Computed values

non-crystalline Ga2O3, O atom (bonded to 3 Ga; 3.75 Å from the defect) at an O vacancy with one H 3.0 Å away (charge -1; as H on metal; the missing O was bonded to 3 Ga; the metals nearest to the vacant site are Ga at 1.5 Å, Ga at 1.8 Å, Ga at 2.3 Å, Ga at 3.2 Å and Ga at 3.5 Å)
functional: LAK on r2SCAN geometries
remark: such values missed their lab check; a learned potential made the glass; metals trap two of the electrons
¹⁷O C_Q: 4.87 MHz

amorphous phase of In-Ga-Zn-O with 1:2:1 cation stoichiometry, O atom (of a hydroxyl; neighbours Ga at 1.84 Å (which has 4 O), In at 2.11 Å (6 O); H at 1.002 Å; 1.0 Å from the defect) at an O vacancy holding two H (charge +2; as one H on metal and a hydroxyl; the missing O was bonded to 1 In, 1 Ga and 1 Zn; nearest metals Zn at 1.9 Å, Ga at 2.1 Å, In at 2.9 Å, Ga at 3.3 Å and Ga at 3.3 Å)
functional: LAK on r2SCAN geometries
remark: such values missed their lab check; a learned potential made the glass; the sign means little, as η is near 1
¹⁷O C_Q: 5.30 MHz
η (EFG): 0.96

amorphous phase of In-Ga-Zn-O with 3:2:1 cation stoichiometry, O atom (bonded to 1 In, 1 Ga and 1 Zn; 3.46 Å from the defect) at an O vacancy (charge +2; the missing O was bonded to 1 In, 2 Ga and 1 Zn; nearest metals In at 2.3 Å, Ga at 2.3 Å, Ga at 2.4 Å, Zn at 2.9 Å and Ga at 3.0 Å)
functional: HSE06 on r2SCAN geometries
remark: such values missed their lab check; a learned potential made the glass; the sign means little, as η is near 1
¹⁷O C_Q: 4.53 MHz

amorphous Ga-Zn-O with Ga:Zn = 5:1, O atom (bonded to 3 Ga and 1 Zn at 1.83 to 2.13 Å), non-defective cell, melt-quench realization 6
functional: LAK on r2SCAN geometries
remark: such values missed their lab check; a learned potential made the glass
¹⁷O C_Q: -2.09 MHz

amorphous phase of In-Ga-Zn-O with 4:2:3 cation stoichiometry, O atom (bonded to 2 In and 1 Zn; 3.86 Å from the defect) at an O vacancy (charge 0; the missing O was bonded to 1 In, 1 Ga and 2 Zn; nearest metals Ga at 1.5 Å, Zn at 1.7 Å, Zn at 2.1 Å, In at 2.4 Å and Zn at 3.4 Å)
functional: LAK on r2SCAN geometries
remark: such values missed their lab check; a learned potential made the glass
¹⁷O C_Q: 5.42 MHz

amorphous In-Zn-O with In:Zn = 1:3, O atom (bonded to 1 In and 3 Zn at 1.92 to 2.43 Å), non-defective cell, melt-quench realization 6
functional: LAK on r2SCAN geometries
remark: such values missed their lab check; a learned potential made the glass
¹⁷O C_Q: 3.10 MHz

amorphous phase of In-Ga-Zn-O with 5:1:6 cation stoichiometry, O atom (bonded to 2 In and 2 Zn at 1.99 to 2.47 Å), non-defective cell, melt-quench realization 6
functional: LAK on r2SCAN geometries
remark: such values missed their lab check; a learned potential made the glass
¹⁷O C_Q: 2.89 MHz

amorphous In-Ga oxide (In:Ga = 1:5), O atom (bonded to 3 Ga; 3.07 Å from the defect) at an O vacancy holding one H (charge -1; as H on metal; the missing O was bonded to 1 In and 2 Ga; nearest metals In at 1.8 Å, Ga at 2.0 Å, Ga at 2.2 Å, Ga at 3.3 Å and Ga at 3.5 Å)
functional: HSE06 on r2SCAN geometries
remark: such values missed their lab check; a learned potential made the glass; metals trap two of the electrons, and in HSE06 such forms are almost never as stable as charge +1
¹⁷O C_Q: 5.21 MHz

amorphous In-Zn-O with In:Zn = 5:1, O atom (bonded to 4 In; 3.07 Å from the defect) at interstitial H (charge -1; as H on metal; nearest metals In at 1.9 Å, In at 2.0 Å, Zn at 2.7 Å, In at 3.2 Å and In at 3.4 Å)
functional: r2SCAN meta-GGA
remark: such values missed their lab check; a learned potential made the glass; usually not the lowest form at this charge; the sign means little, as η is near 1
¹⁷O C_Q: -1.97 MHz
η (EFG): 0.98

amorphous phase of In-Ga-Zn-O with 2:3:1 cation stoichiometry, O atom (bonded to 3 Ga; 2.55 Å from the defect) at interstitial H (charge -1; as a hydroxyl; nearest metals Ga at 2.4 Å, Zn at 2.6 Å, In at 2.8 Å, Ga at 3.0 Å and Ga at 3.1 Å)
functional: HSE06 on r2SCAN geometries
remark: such values missed their lab check; a learned potential made the glass; metals trap two of the electrons, and in HSE06 such forms are almost never as stable as charge +1; includes a lasting rearrangement of the glass; the sign means little, as η is near 1
¹⁷O C_Q: 5.75 MHz

amorphous phase of In-Ga-Zn-O with 1:1:4 cation stoichiometry, O atom (bonded to 1 In and 3 Zn; 3.94 Å from the defect) at interstitial H (charge +1; as a hydroxyl; nearest metals Zn at 2.4 Å, Zn at 2.5 Å, Zn at 2.5 Å, Zn at 2.7 Å and In at 3.2 Å)
functional: HSE06 on r2SCAN geometries
remark: such values missed their lab check; a learned potential made the glass
¹⁷O C_Q: -3.51 MHz

amorphous phase of In-Ga-Zn-O with 1:3:6 cation stoichiometry, O atom (bonded to 1 In and 3 Zn at 1.93 to 2.12 Å), non-defective cell, melt-quench realization 7
functional: LAK on r2SCAN geometries
remark: such values missed their lab check; a learned potential made the glass
¹⁷O C_Q: 0.82 MHz

amorphous In-Zn-O with In:Zn = 1:1, O atom (bonded to 2 In and 2 Zn; 3.75 Å from the defect) at an O vacancy with one H 2.2 Å away (charge -1; as H on metal; the missing O was bonded to 2 In and 1 Zn; the metals nearest to the vacant site are Zn at 1.7 Å, In at 1.7 Å, In at 1.9 Å, Zn at 3.1 Å and Zn at 3.5 Å)
functional: r2SCAN meta-GGA
remark: such values missed their lab check; a learned potential made the glass; it may ionize in a larger cell; metals trap two of the electrons, and in HSE06 such forms are almost never as stable as charge +1
¹⁷O C_Q: -2.44 MHz
η (EFG): 0.37

amorphous In-Ga-O with In:Ga = 3:1, O atom (bonded to 2 In and 1 Ga; 2.39 Å from the defect) at interstitial H (charge -1; as H on metal; nearest metals In at 1.8 Å, Ga at 2.1 Å, In at 2.7 Å, In at 2.9 Å and In at 3.3 Å)
functional: HSE06 on r2SCAN geometries
remark: such values missed their lab check; a learned potential made the glass; usually not the lowest form at this charge
¹⁷O C_Q: 3.92 MHz

amorphous In-Ga-Zn oxide (In:Ga:Zn = 1:4:1), O atom (bonded to 1 In and 2 Ga; 2.91 Å from the defect) at an O vacancy (charge +2; the missing O was bonded to 1 Ga and 2 Zn; nearest metals Ga at 2.2 Å, Zn at 2.4 Å, Zn at 2.6 Å, Ga at 3.2 Å and Ga at 3.5 Å)
functional: r2SCAN meta-GGA
remark: such values missed their lab check; a learned potential made the glass; includes a lasting rearrangement of the glass
¹⁷O C_Q: 5.04 MHz
η (EFG): 0.60

amorphous In-Ga-Zn oxide (In:Ga:Zn = 5:1:3), O atom (bonded to 3 In; 3.57 Å from the defect) at an O vacancy holding one H (charge -1; as H on metal; the missing O was bonded to 2 In and 2 Zn; nearest metals In at 1.6 Å, In at 2.0 Å, Zn at 2.1 Å, Zn at 3.2 Å and Zn at 3.5 Å)
functional: HSE06 on r2SCAN geometries
remark: such values missed their lab check; a learned potential made the glass; metals trap two of the electrons, and in HSE06 such forms are almost never as stable as charge +1
¹⁷O C_Q: 4.78 MHz

amorphous In-Zn oxide (In:Zn = 2:1), O atom (bonded to 3 In and 1 Zn; to 2 In and 2 Zn without the defect; 2.67 Å from the defect) at interstitial H (charge -1; as H on metal; nearest metals Zn at 1.6 Å, Zn at 2.2 Å, Zn at 2.7 Å, In at 2.8 Å and Zn at 3.0 Å)
functional: r2SCAN meta-GGA
remark: such values missed their lab check; a learned potential made the glass; usually not the lowest form at this charge; includes a lasting rearrangement of the glass
¹⁷O C_Q: 2.76 MHz
η (EFG): 0.51

amorphous phase of In-Ga-Zn-O with 1:1:2 cation stoichiometry, O atom (bonded to 1 In and 2 Zn; to 2 In and 2 Zn without the defect; 2.26 Å from the defect) at an O vacancy (charge +2; the missing O was bonded to 1 Ga and 3 Zn; nearest metals Zn at 1.7 Å, Zn at 2.4 Å, Ga at 2.4 Å, Zn at 3.0 Å and Ga at 3.3 Å)
functional: LAK on r2SCAN geometries
remark: such values missed their lab check; a learned potential made the glass; includes a lasting rearrangement of the glass
¹⁷O C_Q: 2.78 MHz

amorphous Ga-Zn-O with Ga:Zn = 1:5, O atom (bonded to 1 Ga and 2 Zn; 2.75 Å from the defect) at an O vacancy holding one H (charge -1; as H on metal; the missing O was bonded to 4 Zn; nearest metals Zn at 1.6 Å, Zn at 1.7 Å, Zn at 1.7 Å, Zn at 2.2 Å and Zn at 3.5 Å)
functional: r2SCAN meta-GGA
remark: such values missed their lab check; a learned potential made the glass; metals trap two of the electrons, and in HSE06 such forms are almost never as stable as charge +1; the sign means little, as η is near 1
¹⁷O C_Q: -4.88 MHz
η (EFG): 0.96

amorphous Ga-Zn-O with Ga:Zn = 1:1, O atom (bonded to 2 Ga and 1 Zn; 3.18 Å from the defect) at an O vacancy (charge 0; the missing O was bonded to 1 Ga and 3 Zn; nearest metals Zn at 1.4 Å, Zn at 1.8 Å, Zn at 2.1 Å, Ga at 2.2 Å and Ga at 3.5 Å)
functional: HSE06 on r2SCAN geometries
remark: such values missed their lab check; a learned potential made the glass
¹⁷O C_Q: 5.28 MHz

amorphous In-Ga-O with In:Ga = 2:1, O atom (bonded to 2 In and 1 Ga; 2.55 Å from the defect) at an O vacancy holding two H (charge 0; as two H on metals; the missing O was bonded to 1 In and 2 Ga; nearest metals Ga at 1.9 Å, Ga at 2.0 Å, In at 2.5 Å, In at 3.1 Å and In at 3.3 Å)
functional: LAK on r2SCAN geometries
remark: such values missed their lab check; a learned potential made the glass
¹⁷O C_Q: 4.29 MHz

amorphous Ga-Zn-O with Ga:Zn = 2:1, O atom (bonded to 1 Ga and 2 Zn; to 1 Ga and 3 Zn without the defect; 3.05 Å from the defect) at an O vacancy holding one H (charge -1; as H on metal; the missing O was bonded to 2 Ga and 2 Zn; nearest metals Ga at 1.6 Å, Ga at 2.1 Å, Zn at 2.4 Å, Zn at 3.3 Å and Zn at 3.4 Å)
functional: HSE06 on r2SCAN geometries
remark: such values missed their lab check; a learned potential made the glass; metals trap two of the electrons; includes a lasting rearrangement of the glass
¹⁷O C_Q: 4.26 MHz

amorphous In-Ga-O with In:Ga = 1:1, O atom (bonded to 3 In and 1 Ga; 3.38 Å from the defect) at an O vacancy with one H 2.4 Å away (charge -1; as H on metal; the missing O was bonded to 1 In and 2 Ga; the metals nearest to the vacant site are Ga at 1.3 Å, In at 1.9 Å, Ga at 2.2 Å, Ga at 3.6 Å and In at 3.6 Å)
functional: HSE06 on r2SCAN geometries
remark: such values missed their lab check; a learned potential made the glass; metals trap two of the electrons, and in HSE06 such forms are almost never as stable as charge +1
¹⁷O C_Q: 1.37 MHz

amorphous In-Ga-O with In:Ga = 1:2, O atom (bonded to 1 In and 2 Ga at 1.84 to 2.16 Å), non-defective cell, melt-quench realization 8
functional: LAK on r2SCAN geometries
remark: such values missed their lab check; a learned potential made the glass
¹⁷O C_Q: 5.08 MHz